compound; space group; system; method; calculated energy gap [eV]
Hf2Br3Cl3; Cm; -; r2SCAN+rVV10; 0.42
triclinic Fe₅Ti₂O₁₀; P1, no. 1; -; r2SCAN+U; 1.05
tetragonal NaLuHf₂O₄F₄; I4̄2m, no. 121; -; HSE06; 6.71
BiRhS; P213; -; PBE; 0.34
triclinic BiAlBr₆; P1̄, no. 2; -; HSE06; 3.64
CrPtSb; P213; no spin; r2SCAN; 0.00
BeSnF4; P21/m; -; HSE06+D3; 5.69
monoclinic LiLuW₂O₈; C2/c, no. 15; -; HSE06; 5.11
rhombohedral CaBiBr₂; R3̄m, no. 166; -; r2SCAN+rVV10; 0.93
trigonal ScHf₂Cl₇; P312, no. 149; -; HSE06; 0.37
tetragonal Ba₃In₂O₅Cl₂; I4/mmm, no. 139; -; HSE06; 3.01
monoclinic Li₄TiS₄; C2, no. 5; -; r2SCAN+rVV10; 2.55
Sr2ScSbO6; C2/m; -; HSE06; 5.68
trigonal GeSb₄Te₄; P3̄m1, no. 164; -; HSE06; 0.00
triclinic Rb₃Na₂Gd₅O₁₀; P1̄, no. 2; -; HSE06; 4.82
La3SiCl2; Immm; no spin; r2SCAN; 0.00
CaMgRhH5; P4/nmm; -; evGW0; 1.29
monoclinic KHg₂TlAs₂; P2₁/m, no. 11; -; r2SCAN+rVV10; 0.00
orthorhombic Na₂LiAuO₂; Fmmm, no. 69; -; DD-r2SCANH with spin-orbit coupling; 4.30
hexagonal Pt₆Si₂B; P6̄2m, no. 189; -; r2SCAN; 0.00
tetragonal LiTa₂Os₅B₂; P4/mbm, no. 127; -; PBE; 0.00
orthorhombic KMnI₃; Pnma, no. 62; -; r2SCAN+U; 3.11
inverse spinel cobalt orthotitanate; Imma, no. 74; -; PBE; 0.00
monoclinic Mg₅Ni₃Sb; C2, no. 5; -; r2SCAN; 0.00